First-principles data

Ca/Ge co-substituted wurtzite GaN with cation-site fractions of 16.7% Ca and 16.7% Ge, stress-free, one quasi-random Ga32Ca8Ge8N48 cell, single domain
functional: r2SCAN meta-GGA
remark: the same calculation in r2SCAN+rVV10 missed its lab check
piezoelectric strain coefficient d33: 4.3 pm/V
piezoelectric strain coefficient d31: -2.1 pm/V
piezoelectric strain coefficient d15: -4.0 pm/V
d33,f piezo coefficient of a clamped thin film (c-axis direction): 2.78 pm/V

vacancy-compensated Be-doped wurtzite AlN (Be on 12.5% of cation sites, vacancies on 4.17% of N sites), stress-free, one quasi-random Al42Be6N46 cell, single domain
functional: HSE06 hybrid DFT
remark: the same calculation in r2SCAN+rVV10 missed its lab check
piezoelectric strain coefficient d33: 5.6 pm/V
piezoelectric strain coefficient d31: -2.3 pm/V
piezoelectric strain coefficient d15: -2.5 pm/V
d33,f piezo coefficient of a clamped thin film (c-axis direction): 4.20 pm/V

wurtzite AlN with Li on 8.33% of the cation sites and Si on 16.7% of the cation sites, stress-free, one quasi-random Al36Si8Li4N48 cell, single domain
functional: DFT-LDA
remark: the same calculation in r2SCAN+rVV10 missed its lab check
piezoelectric strain coefficient d33: 5.7 pm/V
piezoelectric strain coefficient d31: -2.3 pm/V
piezoelectric strain coefficient d15: -3.1 pm/V
d33,f piezo coefficient of a clamped thin film (c-axis direction): 4.32 pm/V

Hf₀.₅Zr₀.₅O₂ (polar orthorhombic, Pca2_1) with Al on 6.25% of cation sites and O-site vacancies of which 1.56% of O sites are compensating and 1.56% uncompensated, stress-free, one quasi-random Hf15Zr15Al2O62 cell, single domain, axis 1 the long one and 3 along the polarization as counted from fluorite
functional: r2SCAN+rVV10
remark: not checked against measurements
piezoelectric strain coefficient d33: -3.1 pm/V
piezoelectric strain coefficient d31: -5.5 pm/V
piezoelectric strain coefficient d32: -1.1 pm/V
piezoelectric strain coefficient d15: -9.0 pm/V
piezoelectric strain coefficient d24: 12.1 pm/V
d33,f piezo coefficient of a clamped thin film (c-axis direction): -4.68 pm/V

polar orthorhombic Pca2_1 phase of ZrO₂ with 12.5% of its cations replaced by Y clustered on neighbouring sites and 3.12% of its O sites vacant for charge compensation, stress-free, Zr28Y4O62 cell, single domain, axis 1 the long one and 3 along the polarization as counted from fluorite
functional: r2SCAN+rVV10
remark: not checked against measurements; the polar phase is strongly distorted
piezoelectric strain coefficient d33: 0.5 pm/V
piezoelectric strain coefficient d31: 0.3 pm/V
piezoelectric strain coefficient d32: -2.7 pm/V
piezoelectric strain coefficient d15: 2.9 pm/V
piezoelectric strain coefficient d24: 12.5 pm/V
d33,f piezo coefficient of a clamped thin film (c-axis direction): -0.42 pm/V

Fe-doped wurtzite GaN with Fe on 8.33% of cation sites, stress-free, one quasi-random Ga44Fe4N48 cell, single domain
functional: r2SCAN+rVV10
remark: this method missed its lab check
piezoelectric strain coefficient d33: 2.8 pm/V
piezoelectric strain coefficient d31: -1.5 pm/V
piezoelectric strain coefficient d15: -3.1 pm/V
d33,f piezo coefficient of a clamped thin film (c-axis direction): 2.01 pm/V

w-AlN with 25% Sc on the cation sublattice, ordered as complete columns parallel to c, stress-free, Al36Sc12N48 cell, single domain
functional: r2SCAN+rVV10
piezoelectric strain coefficient d33: 13.3 pm/V
piezoelectric strain coefficient d31: -5.0 pm/V
piezoelectric strain coefficient d15: -2.6 pm/V
d33,f piezo coefficient of a clamped thin film (c-axis direction): 8.44 pm/V

Hf₀.₅Zr₀.₅O₂ in the polar orthorhombic Pca2_1 structure with La replacing 6.25% and Si replacing 3.12% of the cations, charge-balanced by vacancies on 1.56% of the O sites, stress-free, one quasi-random Zr15Hf14La2SiO63 cell, single domain, axis 1 the long one and 3 along the polarization as counted from fluorite
functional: r2SCAN meta-GGA
remark: not checked against measurements
piezoelectric strain coefficient d33: -1.3 pm/V
piezoelectric strain coefficient d31: -2.5 pm/V
piezoelectric strain coefficient d32: -2.6 pm/V
piezoelectric strain coefficient d15: 0.2 pm/V
piezoelectric strain coefficient d24: 10.3 pm/V
d33,f piezo coefficient of a clamped thin film (c-axis direction): -3.08 pm/V

Lu-doped wurtzite GaN with Lu on 4.17% of cation sites, stress-free, one quasi-random Ga46Lu2N48 cell, single domain
functional: DFT (PBEsol)
remark: the same calculation in r2SCAN+rVV10 missed its lab check
piezoelectric strain coefficient d33: 3.3 pm/V
piezoelectric strain coefficient d31: -1.7 pm/V
piezoelectric strain coefficient d15: -3.4 pm/V
d33,f piezo coefficient of a clamped thin film (c-axis direction): 2.34 pm/V

wurtzite AlN with Ga on 8.33% of the cation sites and Gd on 8.33% of the cation sites, stress-free, one quasi-random Al40Ga4Gd4N48 cell, single domain
functional: DFT (PBEsol)
remark: the same calculation in r2SCAN+rVV10 missed its lab check
piezoelectric strain coefficient d33: 7.1 pm/V
piezoelectric strain coefficient d31: -3.0 pm/V
piezoelectric strain coefficient d15: -4.3 pm/V
d33,f piezo coefficient of a clamped thin film (c-axis direction): 4.98 pm/V

Pca2₁ Hf₀.₅Zr₀.₅O₂ with 6.25% Ni on cation sites, compensated by vacancies on 3.12% of O sites, stress-free, one quasi-random Hf15Zr15Ni2O62 cell, single domain, axis 1 the long one and 3 along the polarization as counted from fluorite
functional: DFT-LDA
remark: not checked against measurements; the gap is narrow, which makes responses unsure
piezoelectric strain coefficient d33: -1.8 pm/V
piezoelectric strain coefficient d31: 0.7 pm/V
piezoelectric strain coefficient d32: -2.5 pm/V
piezoelectric strain coefficient d15: 0.5 pm/V
piezoelectric strain coefficient d24: 10.2 pm/V
d33,f piezo coefficient of a clamped thin film (c-axis direction): -2.47 pm/V

polar orthorhombic (Pca21) HfO2 with Sc on 12.5% of the cation sites and Nb on 12.5% of the cation sites, stress-free, one quasi-random Hf24Sc4Nb4O64 cell, single domain, axis 1 the long one and 3 along the polarization as counted from fluorite
functional: DFT (PBEsol)
remark: not checked against measurements
piezoelectric strain coefficient d33: -1.8 pm/V
piezoelectric strain coefficient d31: -4.2 pm/V
piezoelectric strain coefficient d32: -2.2 pm/V
piezoelectric strain coefficient d15: -4.0 pm/V
piezoelectric strain coefficient d24: 8.5 pm/V
d33,f piezo coefficient of a clamped thin film (c-axis direction): -3.63 pm/V

polar orthorhombic (Pca21) HfO2 with Sc on 6.25% of the cation sites and Nb on 6.25% of the cation sites, stress-free, one quasi-random Hf28Sc2Nb2O64 cell, single domain, axis 1 the long one and 3 along the polarization as counted from fluorite
functional: r2SCAN meta-GGA
remark: not checked against measurements
piezoelectric strain coefficient d33: -1.4 pm/V
piezoelectric strain coefficient d31: -4.6 pm/V
piezoelectric strain coefficient d32: -1.8 pm/V
piezoelectric strain coefficient d15: -3.8 pm/V
piezoelectric strain coefficient d24: 7.0 pm/V
d33,f piezo coefficient of a clamped thin film (c-axis direction): -3.19 pm/V

La,F-codoped polar orthorhombic ZrO₂ (Pca2₁) with La on 12.5% of cation sites and F on 6.25% of anion sites, stress-free, one quasi-random Zr28La4O60F4 cell, single domain, axis 1 the long one and 3 along the polarization as counted from fluorite
functional: DFT (PBEsol)
remark: not checked against measurements
piezoelectric strain coefficient d33: -1.9 pm/V
piezoelectric strain coefficient d31: -3.4 pm/V
piezoelectric strain coefficient d32: -2.0 pm/V
piezoelectric strain coefficient d15: -3.1 pm/V
piezoelectric strain coefficient d24: 9.1 pm/V
d33,f piezo coefficient of a clamped thin film (c-axis direction): -3.79 pm/V

wurtzite AlN with As on 4.17% of the anion sites, stress-free, Al48N46As2 cell, single domain
functional: r2SCAN meta-GGA
remark: the same calculation in r2SCAN+rVV10 missed its lab check
piezoelectric strain coefficient d33: 4.6 pm/V
piezoelectric strain coefficient d31: -1.8 pm/V
piezoelectric strain coefficient d15: -2.4 pm/V
d33,f piezo coefficient of a clamped thin film (c-axis direction): 3.68 pm/V

wurtzite Al₀.₇₅Sc₀.₂₅N with oxygen substituted on 6.25% of anion sites and a compensating cation-vacancy concentration of 2.08% of cation sites, stress-free, one quasi-random Al35Sc12N45O3 cell, single domain
functional: HSE06 hybrid DFT
remark: the same calculation in r2SCAN+rVV10 missed its lab check
piezoelectric strain coefficient d33: 12.7 pm/V
piezoelectric strain coefficient d31: -4.7 pm/V
piezoelectric strain coefficient d15: -2.5 pm/V
d33,f piezo coefficient of a clamped thin film (c-axis direction): 8.17 pm/V

polar orthorhombic (Pca21) HfO2 with Ni on 9.38% of the cation sites and compensating vacancies on 4.69% of the O sites, stress-free, one quasi-random Hf29Ni3O61 cell, single domain, axis 1 the long one and 3 along the polarization as counted from fluorite
functional: r2SCAN+rVV10
remark: not checked against measurements
piezoelectric strain coefficient d33: -2.1 pm/V
piezoelectric strain coefficient d31: 0.2 pm/V
piezoelectric strain coefficient d32: -1.7 pm/V
piezoelectric strain coefficient d15: 0.8 pm/V
piezoelectric strain coefficient d24: 12.7 pm/V
d33,f piezo coefficient of a clamped thin film (c-axis direction): -2.69 pm/V

Li/Sc co-substituted wurtzite ZnO with cation-site fractions of 4.17% Li and 4.17% Sc, stress-free, one quasi-random Zn44Li2Sc2O48 cell, single domain
functional: r2SCAN meta-GGA
remark: the same calculation in r2SCAN+rVV10 missed its lab check
piezoelectric strain coefficient d33: 13.7 pm/V
piezoelectric strain coefficient d31: -6.5 pm/V
piezoelectric strain coefficient d15: -12.6 pm/V
d33,f piezo coefficient of a clamped thin film (c-axis direction): 6.71 pm/V

Pca2₁ ZrO₂ with 12.5% Fe on cation sites, compensated by vacancies on 3.12% of O sites, stress-free, one quasi-random Zr28Fe4O62 cell, single domain, axis 1 the long one and 3 along the polarization as counted from fluorite
functional: r2SCAN meta-GGA
remark: not checked against measurements; the polar phase is strongly distorted
piezoelectric strain coefficient d33: -1.8 pm/V
piezoelectric strain coefficient d31: -3.1 pm/V
piezoelectric strain coefficient d32: -3.8 pm/V
piezoelectric strain coefficient d15: -2.9 pm/V
piezoelectric strain coefficient d24: 10.2 pm/V
d33,f piezo coefficient of a clamped thin film (c-axis direction): -3.88 pm/V

w-AlN with 8.33% B on the cation sublattice, ordered as complete columns parallel to c, stress-free, Al44B4N48 cell, single domain
functional: r2SCAN meta-GGA
remark: the same calculation in r2SCAN+rVV10 missed its lab check
piezoelectric strain coefficient d33: 4.7 pm/V
piezoelectric strain coefficient d31: -1.9 pm/V
piezoelectric strain coefficient d15: -1.7 pm/V
d33,f piezo coefficient of a clamped thin film (c-axis direction): 3.67 pm/V

Li/Y co-substituted wurtzite ZnO with cation-site fractions of 16.7% Li and 16.7% Y, stress-free, one quasi-random Zn32Li8Y8O48 cell, single domain
functional: DFT-LDA
remark: the same calculation in r2SCAN+rVV10 missed its lab check
piezoelectric strain coefficient d33: 19.9 pm/V
piezoelectric strain coefficient d31: -9.2 pm/V
piezoelectric strain coefficient d15: -12.4 pm/V
d33,f piezo coefficient of a clamped thin film (c-axis direction): 9.63 pm/V

polar orthorhombic ZrO₂ (space group 29) with a cation-site Sn fraction of 6.25%, stress-free, one quasi-random Zr30Sn2O64 cell, single domain, axis 1 the long one and 3 along the polarization as counted from fluorite
functional: DFT-LDA
remark: not checked against measurements
piezoelectric strain coefficient d33: -3.8 pm/V
piezoelectric strain coefficient d31: -2.0 pm/V
piezoelectric strain coefficient d32: -2.6 pm/V
piezoelectric strain coefficient d15: -2.7 pm/V
piezoelectric strain coefficient d24: 8.0 pm/V
d33,f piezo coefficient of a clamped thin film (c-axis direction): -5.35 pm/V

O-deficient orthorhombic Pca2_1 Hf₀.₅Zr₀.₅O₂ with uncompensated vacancies on 6.25% of the O sites, stress-free, one quasi-random Hf16Zr16O60 cell, single domain, axis 1 the long one and 3 along the polarization as counted from fluorite
functional: r2SCAN meta-GGA
remark: not checked against measurements
piezoelectric strain coefficient d33: -4.9 pm/V
piezoelectric strain coefficient d31: -1.8 pm/V
piezoelectric strain coefficient d32: -1.8 pm/V
piezoelectric strain coefficient d15: -2.6 pm/V
piezoelectric strain coefficient d24: 7.4 pm/V
d33,f piezo coefficient of a clamped thin film (c-axis direction): -6.18 pm/V

Mg-doped wurtzite ZnO with Mg on 58.3% of cation sites, stress-free, one quasi-random Mg28Zn20O48 cell, single domain
functional: r2SCAN meta-GGA
remark: the same calculation in r2SCAN+rVV10 missed its lab check
piezoelectric strain coefficient d33: 17.5 pm/V
piezoelectric strain coefficient d31: -7.6 pm/V
piezoelectric strain coefficient d15: -8.8 pm/V
d33,f piezo coefficient of a clamped thin film (c-axis direction): 8.73 pm/V